Computed values

Within hybrid DFT (HSE06), Cs2MgSnCl6 (Fm-3m) is found to have a volume of 30.5 A^3/atom.
Within rVV10, Pt2GeO6 (C2/m) is found to have a volume of 12.0 A^3/atom.
Cd$_2$Au$_3$Si (R-3m) was studied in SevenNet-0 (machine-learned potential) (remark: doubtful: it relaxed to a cell whose proportions differ from the given one's by over 8%), where its volume equals 19.4 A^3/atom.
Within DFT (r2SCAN), ZrAuAl (F-43m) is found to have a volume of 20.8 A^3/atom.
Within DFT (PBEsol), Zr2FeAl3 (R-3m) is found to have a volume of 16.4 A^3/atom.
Within BEEF-vdW, ordered CdGe$_{0.5}$Si$_{0.5}$As$_2$ (I-42m) is found to have a volume of 26.3 A^3/atom.
HfPdPtAu (F222) was studied in vdW-DF2, where its volume equals 18.4 A^3/atom.
Within DFT (r2SCAN), CuZn$_3$ (I4/mmm) is found to have a volume of 13.1 A^3/atom.
Within DFT (r2SCAN), MgCd3S2Se2 (R3m) is found to have a volume of 26.4 A^3/atom.
Within Stillinger-Weber (force field), HgCdSTe (R3m) is found to have a volume of 29.1 A^3/atom.
ordered SrBr$_{0.75}$Cl$_{1.25}$ (Pm) was studied in DFT (r2SCAN), where its volume equals 32.2 A^3/atom.
Within r2SCAN+D3(BJ), Cd$_2$ZnS$_2$Te (P3m1) is found to have a volume of 26.0 A^3/atom.
Within DFT (PBEsol), NaCaLaBr$_6$ (P3) (-2.25% equibiaxial strain in (11-20)) is found to have a volume of 26.6 A^3/atom.
Within OFR2, TaSi$_4$C$_5$ (P3m1) is found to have a volume of 11.2 A^3/atom.
Ba2CuIn (Fm-3m) was studied in DFT (PBEsol), where its volume equals 32.9 A^3/atom.
Within EAM (force field), TaMoCo$_6$ (P4/mmm) is found to have a volume of 12.3 A^3/atom.